Crystal	Space group	System	Theory	Remark	Result	expt.
Fe₂As	P4/nmm	-	LDA	-	density of states within about 0.2 eV of the Fermi level 1.113 states/eV per atom; spin polarisation near the Fermi level -58.47 %; largest spin moment on one atom 2.052 μB	ordered moment = 1.28 μB (for Fe, 290 K, Fe I site)
Cd₃Os₄Si₃	C2/m	-	optB86b-vdW	doubtful: the average over energy may be far from the value at the Fermi level itself, and can even change the other way	density of states within about 0.2 eV of the Fermi level 0.712 states/eV per atom	-
Ti3Zr2N5	R-3m	-	LDA	-	density of states within about 0.2 eV of the Fermi level 0.388 states/eV per atom	-
ReW₃	Pm-3n	-3% (001) biaxial strain	PBEsol	-	density of states within about 0.2 eV of the Fermi level 0.760 states/eV per atom; energy relative to the unstrained cell 66.74 meV/atom; mean in-plane stress, positive in tension -24.29 GPa	-
CSi7	Cm	-	PBEsol	-	density of states within about 0.2 eV of the Fermi level 0.069 states/eV per atom	-
Zr₂PbCGe₂	I-4m2	-	r²SCAN	doubtful	density of states within about 0.2 eV of the Fermi level 0.426 states/eV per atom	-
Ag2Cu2Al	Immm	-2.4% biaxial strain in the (100) plane	r²SCAN	-	density of states within about 0.2 eV of the Fermi level 0.263 states/eV per atom; energy relative to the unstrained cell 8.230 meV/atom; mean in-plane stress, positive in tension -3.647 GPa	-
GaB₄N₃As₂	R3m	-	PBE	-	density of states within about 0.2 eV of the Fermi level 0.046 states/eV per atom	-
SiSn	P63/mmc	-	PBEsol	-	density of states within about 0.2 eV of the Fermi level 0.499 states/eV per atom	-
Zr2NS	R-3m	-	LDA	-	density of states within about 0.2 eV of the Fermi level 0.371 states/eV per atom; mean Fermi velocity 5.918 10⁵ m/s	-
MnP-type PtSi	-	uniaxially strained by +3% along [001], zero transverse strain	PBEsol	-	density of states within about 0.2 eV of the Fermi level 0.257 states/eV per atom; energy relative to the unstrained cell 11.80 meV/atom; uniaxial stress, positive in tension 8.111 GPa	-
NbZrCN	R3m	-	PBEsol	-	density of states within about 0.2 eV of the Fermi level 0.325 states/eV per atom; mean Fermi velocity 6.755 10⁵ m/s	-
Ta2Al3	P4/m	-	r²SCAN	-	density of states within about 0.2 eV of the Fermi level 0.403 states/eV per atom	-
monoclinic TiO	-	-	PBEsol	-	density of states within about 0.2 eV of the Fermi level 0.391 states/eV per atom	-
TaK₂Cl₆	Fm-3m	-	r²SCAN	-	density of states within about 0.2 eV of the Fermi level 0.805 states/eV per atom	-
SnHfS₄	P-4m2	-	PBEsol	-	density of states within about 0.2 eV of the Fermi level 0.110 states/eV per atom	-